Calculated properties

1. AuSbTe [C2/c], at 300 K: r²SCAN+rVV10 κ_lat 2.4 W m-1 K-1, κL (isotopically pure) 2.4 W m-1 K-1, lattice thermal conductivity at a grain size of 100 nm 1.6 W m-1 K-1, phonon thermal diffusivity Dph 1.6 mm²/s, isochoric heat capacity per unit volume 1.49 MJ/(m³ K), heat-capacity-weighted mean anharmonic linewidth relative to frequency (%) 1.1